Computed values

With r²SCAN ΔSCF, we obtain for a Zn atom (neighbours O at 1.96, 1.96, 1.97 and 2.04 Å; nearest metal Zn at 3.00 Å) in indium zinc oxide (amorphous, 1 In per 3 Zn) (sample 6, generated by quenching, no defect introduced) (remark: not checked against measurements; a learned potential made the glass) a ΔEB(Zn 2p) with respect to the pristine-film Zn average of -0.21 eV.
Calculations on a Zn atom (bonded to 4 O at 1.94 to 2.19 Å; 2.5 Å from the defect's centre; 1.1 Å into the amorphous InGaZn4O7 from the interface) at an O vacancy with added H (charge +3; 1.0 Å into the amorphous HfO2 from the interface) in a stack of bilayer of a-HfO2 on top of a-InGaZn4O7 with PBEsol ΔSCF on HSE06 geometries (remark: atoms' shifts narrowly missed their lab check; one small model of the interface; includes a wider rearrangement of the stack; atoms move off their sites; the passivant doesn't stay bonded at the defect) yield a change in the same atom's Zn 2p binding energy on introducing the defect of 0.59 eV, a Zn 2p initial-state shift referenced to the same atom without the defect of 0.56 eV and a ΔEB^final(Zn 2p), screening term only, vs. the same atom without the defect of 0.03 eV.
Calculations on a Zn atom (neighbours O at 1.97, 1.99 and 2.00 Å; H at 1.58 Å; nearest metal Zn at 2.91 Å; 1.58 Å from the defect) at an O vacancy holding one H (charge -1; as H on metal; the missing O was bonded to 1 In, 1 Ga and 2 Zn; nearest metals In at 1.7 Å, Zn at 2.1 Å, Zn at 2.2 Å, Ga at 2.6 Å and Ga at 3.5 Å) in amorphous phase of In-Ga-Zn-O with 1:1:2 cation stoichiometry with r²SCAN ΔSCF (remark: not checked against measurements; a learned potential made the glass; metals trap two of the electrons, and in HSE06 such forms are almost never as stable as charge +1; without the cell's charged background, about 0.2 eV higher per unit of positive charge) yield a ΔEB(Zn 2p) with respect to the pristine-film Zn average of 0.33 eV.
With LAK ΔSCF on r²SCAN geometries, we obtain for a Zn atom (neighbours O at 1.93, 1.93, 1.96 and 2.08 Å; nearest metal In at 2.95 Å; 2.21 Å from the defect) at an O vacancy (charge +2; the missing O was bonded to 3 In and 1 Zn; nearest metals In at 2.0 Å, Zn at 2.2 Å, In at 2.2 Å, In at 2.9 Å and Zn at 3.1 Å) in amorphous phase of In-Ga-Zn-O with 10:1:1 cation stoichiometry (remark: not checked against measurements; a learned potential made the glass; includes a lasting rearrangement of the glass; without the cell's charged background, about 0.2 eV higher per unit of positive charge) a ΔEB(Zn 2p) with respect to the pristine-film Zn average of 0.26 eV.
With r²SCAN ΔSCF, we obtain for a Zn atom (neighbours O at 1.93, 1.97, 2.23 and 2.35 Å; H at 1.66 Å; nearest metal Ga at 2.76 Å; 1.66 Å from the defect) at interstitial H (charge -1; as H on metal; nearest metals Zn at 1.7 Å, Ga at 1.8 Å, Zn at 2.6 Å, Ga at 2.7 Å and Zn at 2.7 Å) in gallium zinc oxide (amorphous, 1 Ga per 1 Zn) (remark: not checked against measurements; a learned potential made the glass; usually not the lowest form at this charge; without the cell's charged background, about 0.2 eV higher per unit of positive charge) a ΔEB(Zn 2p) with respect to the pristine-film Zn average of -0.11 eV.
With r²SCAN ΔSCF, we obtain for a Zn atom (neighbours O at 1.90, 1.92, 1.99 and 2.08 Å; nearest metal Zn at 2.83 Å) in amorphous phase of In-Ga-Zn-O with 1:3:6 cation stoichiometry (sample 5, generated by quenching, no defect introduced) (remark: not checked against measurements; a learned potential made the glass) a ΔEB(Zn 2p) with respect to the pristine-film Zn average of -0.04 eV.
Calculations on a Zn atom (neighbours O at 1.92, 1.93, 1.97 and 1.99 Å; nearest metal Ga at 3.14 Å; 2.4 Å from the defect) at interstitial H (charge +1; as a hydroxyl; nearest metals Zn at 2.4 Å, Ga at 2.4 Å, Zn at 2.6 Å, In at 2.7 Å and Ga at 3.3 Å) in amorphous phase of In-Ga-Zn-O with 1:1:4 cation stoichiometry with HSE06 ΔSCF on r²SCAN geometries (remark: not checked against measurements; a learned potential made the glass; includes a lasting rearrangement of the glass; without the cell's charged background, about 0.2 eV higher per unit of positive charge) yield a ΔEB(Zn 2p) with respect to the pristine-film Zn average of 0.21 eV.
With HSE06 ΔSCF on r²SCAN geometries, we obtain for a Zn atom (neighbours O at 1.91, 1.97, 2.04 and 2.06 Å; nearest metal Zn at 2.89 Å; 3.25 Å from the defect) at interstitial H (charge +1; as a hydroxyl; nearest metals Zn at 2.4 Å, In at 2.6 Å, In at 2.8 Å, In at 2.9 Å and In at 3.0 Å) in indium zinc oxide (amorphous, 2 In per 1 Zn) (remark: not checked against measurements; a learned potential made the glass; the structure isn't a minimum in HSE06; without the cell's charged background, about 0.2 eV higher per unit of positive charge) a ΔEB(Zn 2p) with respect to the pristine-film Zn average of 0.60 eV.
Calculations on a Zn atom (with a share of the trapped electrons; neighbours O at 1.92, 1.99 and 2.26 Å; nearest metal Zn at 2.49 Å; 3.47 Å from the defect) at interstitial H (charge -1; as a hydroxyl; nearest metals Zn at 2.4 Å, Zn at 2.4 Å, Zn at 2.5 Å, Ga at 2.6 Å and Zn at 2.8 Å) in gallium zinc oxide (amorphous, 1 Ga per 5 Zn) with r²SCAN ΔSCF (remark: not checked against measurements; a learned potential made the glass; metals trap two of the electrons, and in HSE06 such forms are almost never as stable as charge +1; without the cell's charged background, about 0.2 eV higher per unit of positive charge) yield a ΔEB(Zn 2p) with respect to the pristine-film Zn average of 0.01 eV.
With PBEsol ΔSCF on r²SCAN geometries, we obtain for a vacancy of Se in zinc-blende ZnSe (space group F-43m) (charge 0, atom: Zn with 3 Se at 2.52 to 2.60 Å and 2 Zn at 2.92 to 2.93 Å, 1.9 Å from the defect) (remark: such values missed their lab check, which had only other elements) a ΔBE(Zn 2p) vs. defect-free bulk of -0.02 eV.
Calculations on a Zn atom (with a share of the trapped electrons; neighbours O at 1.98 and 1.98 Å; H at 1.67 Å; nearest metal In at 2.57 Å; 1.53 Å from the defect) at an O vacancy with one H 2.0 Å away (charge -1; as H on metal; the missing O was bonded to 3 In and 1 Zn; the metals nearest to the vacant site are Zn at 1.5 Å, In at 2.0 Å, In at 2.3 Å, In at 2.8 Å and In at 3.0 Å) in indium zinc oxide (amorphous, 1 In per 1 Zn) with LAK ΔSCF on r²SCAN geometries (remark: not checked against measurements; a learned potential made the glass; it may ionize in a larger cell; metals trap two of the electrons, and in HSE06 such forms are almost never as stable as charge +1; without the cell's charged background, about 0.2 eV higher per unit of positive charge) yield a ΔEB(Zn 2p) with respect to the pristine-film Zn average of 0.29 eV.
With HSE06 ΔSCF on r²SCAN geometries, we obtain for a Zn atom (with a share of the trapped electrons; neighbours O at 1.91 and 1.99 Å; nearest metal Zn at 2.43 Å; 1.3 Å from the defect) at an O vacancy (charge 0; the missing O was bonded to 1 In and 3 Zn; nearest metals Zn at 1.3 Å, Zn at 1.5 Å, Zn at 2.1 Å, In at 2.6 Å and In at 3.4 Å) in amorphous In-Zn oxide (In:Zn = 1:5) (remark: not checked against measurements; a learned potential made the glass; includes a lasting rearrangement of the glass) a ΔEB(Zn 2p) with respect to the pristine-film Zn average of 0.40 eV.
With r²SCAN ΔSCF on HSE06 geometries, we obtain for a Zn atom (bonded to 4 O at 1.96 to 2.08 Å; 2.0 Å from the defect's centre; 0.1 Å into the amorphous In3GaZn2O8 from the interface) at an O vacancy (charge +2; 0.4 Å into the amorphous HfO2 from the interface) in a stack of bilayer of a-HfO2 on top of a-In3GaZn2O8 (remark: atoms' shifts narrowly missed their lab check; one small model of the interface; includes a wider rearrangement of the stack; atoms move off their sites) a change in the same atom's Zn 2p binding energy on introducing the defect of 0.44 eV.
With LAK ΔSCF on r²SCAN geometries, we obtain for a Zn atom (neighbours O at 1.99, 2.02 and 2.04 Å; H at 1.58 Å; nearest metal Zn at 2.80 Å; 1.58 Å from the defect) at interstitial H (charge -1; as H on metal; nearest metals Zn at 1.6 Å, Zn at 1.8 Å, Ga at 3.2 Å, Ga at 3.4 Å and Zn at 3.5 Å) in gallium zinc oxide (amorphous, 1 Ga per 2 Zn) (remark: not checked against measurements; a learned potential made the glass; usually not the lowest form at this charge; includes a lasting rearrangement of the glass; without the cell's charged background, about 0.2 eV higher per unit of positive charge) a ΔEB(Zn 2p) with respect to the pristine-film Zn average of -0.10 eV.
With HSE06 ΔSCF on r²SCAN geometries, we obtain for a Zn atom (neighbours O at 1.94, 1.95, 1.96 and 2.06 Å; nearest metal Ga at 2.98 Å) in amorphous phase of In-Ga-Zn-O with 1:2:1 cation stoichiometry (sample 7, generated by quenching, no defect introduced) (remark: not checked against measurements; a learned potential made the glass) a ΔEB(Zn 2p) with respect to the pristine-film Zn average of -0.11 eV.
Calculations on a Zn atom (neighbours O at 1.84, 1.89 and 1.98 Å; nearest metal In at 3.09 Å; 2.76 Å from the defect) at an O vacancy (charge +2; the missing O was bonded to 2 In and 1 Zn; nearest metals In at 2.3 Å, Zn at 2.6 Å, Zn at 2.8 Å, In at 2.9 Å and Zn at 3.2 Å) in amorphous phase of In-Ga-Zn-O with 2:1:2 cation stoichiometry with r²SCAN ΔSCF (remark: not checked against measurements; a learned potential made the glass; without the cell's charged background, about 0.2 eV higher per unit of positive charge) yield a ΔEB(Zn 2p) with respect to the pristine-film Zn average of 0.93 eV.
Calculations on a Zn atom (neighbours O at 1.83, 1.92 and 1.93 Å; nearest metal Zn at 2.78 Å; 2.28 Å from the defect) at an O vacancy (charge +2; the missing O was bonded to 1 In and 3 Zn; nearest metals Zn at 2.3 Å, In at 2.4 Å, Zn at 2.8 Å, Zn at 2.9 Å and Zn at 3.0 Å) in amorphous In-Zn oxide (In:Zn = 1:2) with LAK ΔSCF on r²SCAN geometries (remark: not checked against measurements; a learned potential made the glass; without the cell's charged background, about 0.2 eV higher per unit of positive charge) yield a ΔEB(Zn 2p) with respect to the pristine-film Zn average of 0.87 eV.
With LAK ΔSCF on r²SCAN geometries, we obtain for a Zn atom (neighbours O at 1.86 and 1.97 Å; H at 1.57 Å; nearest metal Ga at 2.99 Å; 1.57 Å from the defect) at an O vacancy with one H 3.7 Å away (charge -1; as H on metal; the missing O was bonded to 1 In and 2 Zn; the metals nearest to the vacant site are In at 1.7 Å, Zn at 1.8 Å, Zn at 1.9 Å, Zn at 2.5 Å and Zn at 3.2 Å) in amorphous InGaZnO4 of low density (5.24 g/cm³) (remark: not checked against measurements; a learned potential made the glass; metals trap two of the electrons, and in HSE06 such forms are almost never as stable as charge +1; without the cell's charged background, about 0.2 eV higher per unit of positive charge) a ΔEB(Zn 2p) with respect to the pristine-film Zn average of 0.54 eV.
With r²SCAN ΔSCF, we obtain for As-site Te next to Ga-site Zn in CuAu-I ordered In0.5Ga0.5As (space group #115) (In and Ga in alternate (001) planes (the real alloy is mostly random), charge 0, atom: Zn with 3 As at 2.43 to 2.44 Å and 1 Te at 2.74 Å, part of the defect) (remark: such values missed their lab check, which had only other elements; one k-point can split like atoms by about 0.3 eV) a Zn 2p core-level shift with respect to Zn_Ga in the -1 charge state of 0.43 eV, a Zn 2p BE shift due to initial-state effects, relative to the Zn-on-Ga defect at q = -1 of 0.40 eV and a Zn 2p XPS shift due to final-state effects (referenced to zinc substituting for gallium in the -1 charge state) of 0.03 eV.
With HSE06 ΔSCF, we obtain for a Zn atom (bonded to 3 O at 1.86 to 1.91 Å; 3.0 Å from the defect's centre; 1.6 Å into the amorphous InGaZn4O7 from the interface) at an O vacancy with added S (charge +6; 0.9 Å into the amorphous Al2O3 from the interface) in a stack of bilayer of a-Al2O3 on top of a-InGaZn4O7 (remark: atoms' shifts narrowly missed their lab check; one small model of the interface; includes a wider rearrangement of the stack; an unsure alignment; atoms move off their sites; the passivant doesn't stay bonded at the defect) a ΔBE(Zn 2p) vs. the interior mean of defect-free amorphous InGaZn4O7 of 1.72 eV.
With HSE06 ΔSCF on r²SCAN geometries, we obtain for Ga-site Zn next to an interstitial H atom in zinc blende AsGa (charge 0, atom: Zn with 1 H at 1.87 Å and 3 As at 2.38 to 2.39 Å, part of the defect) (remark: such values missed their lab check, which had only other elements; one k-point can split like atoms by about 0.3 eV) a Zn 2p core-level shift with respect to Zn_Ga in the -1 charge state of 0.78 eV.
With LAK ΔSCF on r²SCAN geometries, we obtain for a Zn atom (neighbours O at 1.88, 1.91 and 1.93 Å; nearest metal In at 3.02 Å) in amorphous In-Ga-Zn oxide (In:Ga:Zn = 3:1:1) (defect-free, quenched sample 6) (remark: not checked against measurements; a learned potential made the glass) a ΔEB(Zn 2p) with respect to the pristine-film Zn average of 0.83 eV.
With r²SCAN ΔSCF on HSE06 geometries, we obtain for a Zn atom (bonded to 3 O at 1.90 to 2.11 Å and 1 N at 1.96 Å; bonded to the added N; 1.3 Å into the amorphous InGaZnO4 from the interface) at an O vacancy with added N (charge +1; 2.2 Å into the amorphous InGaZnO4 from the interface) in a stack of amorphous InGaZnO4 with an amorphous SiO2 overlayer (model #2) (remark: atoms' shifts narrowly missed their lab check; one small model of the interface; includes a wider rearrangement of the stack; atoms move off their sites) a ΔBE(Zn 2p) vs. the interior mean of defect-free amorphous InGaZnO4 of 0.51 eV.
Calculations on a Zn atom (neighbours O at 1.85, 1.93, 2.05 and 2.09 Å; nearest metal Ga at 2.68 Å) in gallium zinc oxide (amorphous, 2 Ga per 1 Zn) (sample 8, generated by quenching, no defect introduced) with r²SCAN ΔSCF (remark: not checked against measurements; a learned potential made the glass) yield a ΔEB(Zn 2p) with respect to the pristine-film Zn average of -0.18 eV.